HSE run on ferroelectric LiTaO3 [R3c], Nb on Li's site finished: closest niobium–oxygen distance, charge state +1 = 2.08 Å, off-center displacement of Nb (charge state +1) = 0.38 Å, closest niobium–oxygen distance, charge state 0 = 2.18 Å, off-center displacement of Nb (charge state 0) = 0.38 Å, closest niobium–oxygen distance, charge state -1 = 2.17 Å, off-center displacement of Nb (charge state -1) = 0.41 Å
optB88-vdW//rev-vdW-DF2 run on ZrI2(ads) → ZrI(ads) + I(ads) on Al-terminated D023-ZrAl3(110) (remark: the same calculation in rev-vdW-DF2 missed its lab check) finished: E_a from the adsorbed reactant = 0.57 eV
optB86b-vdW on r2SCAN geometries run on MoP [P-6m2], Zn migration by the vacancy mechanism, on P's site, paired with a vacancy of P (remark: not checked against measurements; activation energies built on it missed their lab check) finished: in-plane migration barrier, (001) plane = 1.92 eV, upper bound on the migration barrier for three-dimensional diffusion = 4.51 eV, highest saddle-point energy for solute jumps, relative to the most stable solute–vacancy pair = 1.34 eV
HSE06 on r2SCAN+rVV10 geometries run on polar o-HfO2 co-doped on the cation sublattice with Y (12.5%) and W (6.25%), 0 GPa, one Hf26Y4W2O64 quasirandom supercell, spatially uniform +P to −P switching, tetragonal pathway (remark: not checked against measurements; probably an upper bound) finished: ferroelectric switching barrier = 27.1 meV per formula unit
r²SCAN run on Ni2Al3 intermetallic [P-3m1, no. 164], vanadium diffusing by the vacancy mechanism, substituting for Al, as a complex with a vacant Al site finished: QTAIM charge of V in the ground-state configuration = 1.05 e, magnetic moment of the vanadium atom in the minimum-energy configuration = 0.99 μB, defect-induced volume change upon relaxation, lowest-energy state = -2.3 Å3, minimum V-Ni distance in the ground state = 2.37 Å, minimum V-Al distance in the ground state = 2.83 Å
r2SCAN+rVV10 run on polar o-ZrO2 co-doped on the cation sublattice with La (6.25%) and Nb (6.25%), uniform switching with polar-spacer interchange, (001) film, ε_biax = +2%, one quasirandom Zr28La2Nb2O64 cell (remark: not checked against measurements) finished: ΔE(reversed − initial), same dopant site occupancy = -3.0 meV per formula unit, c-axis spontaneous polarization, half the polarization change on switching = 41.9 μC/cm²
HSE run on magnesium oxide [Fm-3m, no. 225], substitutional scandium on the magnesium site complexed with substitutional boron on the magnesium site, charge +1, spin 1/2, about Cs symmetry, nucleus: Mg with 6 O at 2.04 to 2.12 Å and 1 B at 2.53 Å, 2.53 Å from the atom with the most spin (remark: the isotropic part lacks core polarization) finished: isotropic hyperfine constant a(²⁵Mg) = -3.64 MHz, ²⁵Mg axial hyperfine parameter b (A∥ = a + 2b) = -0.15 MHz
r2SCAN on HSE06 geometries run on hafnon (hafnium silicate), hydrogen interstitial complexed with substitutional lanthanum on the hafnium site, charge +1, spin 1/2, about C1 symmetry, nucleus: O with 1 Si at 1.60 Å, 1 Hf at 2.12 Å and 1 La at 2.40 Å, 2.41 Å from the atom with the most spin (remark: the defect's images may have set the spin's place) finished: ¹⁷O quadrupole coupling constant = 3.39 MHz, spin density integrated over the atom's Voronoi cell = 0.097 electrons
r2SCAN ΔSCF on r2SCAN+rVV10 geometries run on bixbyite-phase Y2O3(111) after hydroxylation, with 3.1 OH/nm² in bridging positions, surface O atom (bonded to H and 3 Y; 0.3 Å below the adsorbate-free surface's top heavy atom) beside reacted SiMe3Cl (split into C3H9Si (on O) and Cl (on Y)), areal coverage of 0.52 per square nanometer (remark: its lab check passed, but had no case like this; other products may be lower) finished: binding energy E_b of the oxygen 1s level with respect to the vacuum level of the surface without adsorbates (calibrated to one measured line) = 535.98 eV, XPS chemical shift of O 1s from the substrate component = 3.09 eV, initial-state contribution to the substrate-referenced oxygen 1s binding-energy shift = 1.82 eV, final-state term of ΔE_B(O 1s) relative to the substrate peak = 1.27 eV
optB86b-vdW run on a bilayer of GaSe-type GaInS2 (S-In-Ga-S from the bottom) on GaSe-type GaInS2 (S-Ga-In-S from the bottom) sliding from AbbA BaaB to AbbA CbbC stacking, sites lettered from the bottom, anions in capitals (remark: not checked against measurements) finished: in-plane lattice parameter a constrained to the monolayer value = 3.724 Å, peak interlayer shear stress (out of AbbA BaaB stacking) = 287 MPa
r²SCAN run on cobalt monosilicide [P213, no. 198], free-standing (111) slab, 0.76 nm thick,, 12-layer film with dissimilar terminations: Co on top, cut 0.71 Å above the Si layer below it, 3 H/nm² ordered on the top surface, at 300 K with current in the [10-1] direction (remark: not checked against measurements; magnetic here, unlike the bulk, perhaps spuriously; functionals differ widely on its moments; very sensitive to the Fermi level) finished: ballistic conductance per unit width = 0.625 G₀/nm, area-normalized ballistic conductance = 0.0638 ×10¹⁵ S/m², (G_bal/A)/(G_bal/A)_bulk = 0.968, conductivity normalised by its bulk value at the same constant τ = 1.05, ratio of majority-spin to total ballistic conductance = 99 %, ballistic conductance ratio G/G_clean (same crystallographic direction) = 0.348
GGA-PBEsol run on Ru(0001), with a quarter layer of O in hcp hollows (2×2), band of the antisymmetric C-H stretch of CH3 bonded to Si (6 modes per cell) at the reacting site after the step SiMe3(NMe2) → SiMe3* + NMe2*, computational cell 1.0 nm² in area (remark: such values missed their lab check in r2SCAN+rVV10; the product may have lower forms) finished: harmonic band position averaged over modes with intensities as weights = 3033 cm-1
rev-vdW-DF2 run on reaction TiCp2* → Ti(cyclo[CCHCHCHCH])(Cp)* + H* on Si/Ti-terminated Ti5Si3(0001) (remark: the program warned about an electronic state) finished: d(C–H) at the transition state for the bond being cleaved = 1.48 Å, transition-state imaginary-mode wavenumber with immobile slab atoms, sign dropped = 1116 cm-1, net atomic Bader charges summed over the adsorbate in the transition state = -1.08 e, zero-point energy correction to the forward activation energy = -0.02 eV
ωB97X-D3(BJ) run on product complex of the gas-phase ligand exchange AlHF2 + AlH3 → AlH2F + AlH2F, calculated as a singlet finished: Al–F distance (bond broken in the reaction) = 1.83 Å, Mayer bond order of the Al–F bond broken in the reaction = 0.57, Al–H distance (bond broken in the reaction) = 3.76 Å, Mayer bond order of the Al–H bond broken in the reaction = 0.00, Al–H distance (bond formed in the reaction) = 1.57 Å, Mayer bond order for the aluminum–hydrogen bond established in the course of the reaction = 0.96
rev-vdW-DF2 run on clean RuAl(110) surface, ordered monolayer of the phosphonic acid C18H39O3P (R-PO(OH)2 → RPO3H* + ½ H2, R = octadecyl) (remark: not checked against measurements; r2SCAN+rVV10's magnetism here may be an artefact; a small difference, which magnifies errors) finished: ΔE_rxn per additional molecule for a coverage change from 3.19 to 3.99 nm⁻² (exothermic if negative) = -2.9 eV
r²SCAN run on a-InGaO (In:Ga = 1:1), Ga atom (bonded to 4 O; 2.39 Å from the defect) at an O vacancy with one H 3.7 Å away (charge -1; as H on metal; the missing O was bonded to 1 In and 2 Ga; the metals nearest to the vacant site are In at 1.5 Å, In at 2.0 Å, In at 2.4 Å, In at 3.3 Å and Ga at 3.3 Å) (remark: such values missed their lab check; a learned potential made the glass; it may ionize in a larger cell; metals trap two of the electrons, and in HSE06 such forms are almost never as stable as charge +1) finished: nuclear quadrupole coupling constant C_Q of ⁷¹Ga = -11.6 MHz, η (EFG) = 0.45
r2SCAN on HSE06 geometries run on hexagonal boron nitride, substitutional carbon on the nitrogen site complexed with substitutional carbon on the boron site, at the measured lattice, charge -1, spin 1/2, about C2v symmetry, nucleus: C with 1 C at 1.40 Å and 2 B at 1.48 Å, part of the defect, 1.4 Å from the atom with the most spin finished: spin density integrated over the atom's Voronoi cell = -0.005 electrons
r2SCAN on HSE06 geometries run on quartz (silica) [P3221, no. 154], potassium interstitial complexed with substitutional carbon on the silicon site, charge 0, spin 1/2, about C1 symmetry, nucleus: Si with 4 O at 1.59 to 1.64 Å, 2.74 Å from the atom with the most spin (remark: the isotropic part lacks core polarization) finished: ²⁹Si isotropic hyperfine coupling constant = -10.6 MHz, ²⁹Si anisotropic HFCC A_aniso (A∥ = A_iso + 2A_aniso) = -1.67 MHz
HSE06 on r2SCAN+rVV10 geometries run on polar o-phase (Pca21) ZrO2 containing uncompensated O vacancies at a site concentration of 3.12%, (001) film, 0% biaxial strain, Zr32O62 supercell, uniform switching with polar and spacer layers exchanging roles finished: calculated energy band gap (at the transition state) = 2.0 eV
RPBE//r2SCAN+rVV10 run on fluorinated alpha-Al2O3(0001), 15.3 F/nm², reaction Al* + 3 F* + 3 Hdmae(g) → Al vacancy + Al(dmae)3(g) + 3 HF(g) (dmae = 2-dimethylaminoethoxide) at a top Al atom (originally bonded to 3 O and 3 F), periodic surface cell, 1.37 nm² in area (remark: r2SCAN+rVV10 missed its lab check on which materials etch) finished: overall energy of reaction per atom etched = 3.40 eV
harmonic transition-state theory on optB88-vdW//rev-vdW-DF2 run on reaction Hf(CH3O)(MeCp)2N* + H* → Hf(MeCp)2N* + CH3OH* on Hf/N-terminated HfN(100) (remark: the same calculation in rev-vdW-DF2 missed its lab check on barriers; an adsorbate's ring lies on the surface, and has nearly left its metal; a much lower path may exist) finished: common logarithm of the rate constant of the back reaction in s⁻¹ per site, at 300 °C and unit coverages = 1.5
r2SCAN+rVV10 on rescaled rev-vdW-DF2 geometries run on Mg in place of one Ni atom 1.4 Å below the Al-terminated NiAl(100) surface (remark: the same calculation in rev-vdW-DF2 missed its lab check on pure metals; the clean slab may be magnetic) finished: substitution energy of Mg for Ni relative to solid Mg and ferromagnetic bulk Ni = 2.11 eV
ωB97M-V//r2SCAN+rVV10 run on fluorinated β-Ga2O3(010), with 11.6 F per nm², ligand transfer F* + Al(CH3)3 → CH3* + AlF(CH3)2, which hands CH3 to a top Ga atom (originally bonded to 3 F and 2 O), 1.37 nm² cell (remark: r2SCAN+rVV10 missed its lab check on barriers; a bond has opened before the start, over an unknown barrier; a more strongly bound state lies off this path; the saddle may be that of another motion; the surface is metastable, as it has a lower form) finished: effective barrier including desorption, defined as the largest rise from any state to a later state = 1.73 eV
RPBE ΔSCF on r2SCAN+rVV10 geometries run on Mo(110) surface with a 1/2 ML (2×1) oxygen overlayer in threefold sites, C atom (bonded to 3 H and C; one of 4 alike) of intact adsorbed Si(OEt)4, areal coverage of 0.89 per square nanometer (remark: not checked against measurements; at best metastable, as a reacted form is lower; the hole is probably overscreened in this small cell) finished: core-level C 1s binding-energy shift (relative to C bonded to 3 H and C in gaseous Si(OEt)4, after adding the adsorbate-free surface's work function) = -0.15 eV